DFT results

GGA-PBEsol gives InGaPSb [Pmm2] an energy of mixing from In2PSb and Ga2PSb in the P-4m2 structure of 17.73 meV/atom.